Calculated properties

We ran PBEsol on HSE06 geometries on Os on Ga's site in zinc-blende GaAs (space group F-43m) (charge 0, spin 1/2, about C3v symmetry, nucleus: As with 4 Ga at 2.45 Å, 6.12 Å from the atom with the most spin, mean of 3 alike) (remark: sensitive to the k-mesh; the isotropic part lacks core polarization; in a test radical the isotropic part was over 25% off the all-electron value) and found that its ⁷⁵As isotropic hyperfine coupling constant a_iso is 69.9 MHz and its b(⁷⁵As) (anisotropic hf term, A∥ = a + 2b) is 2.59 MHz.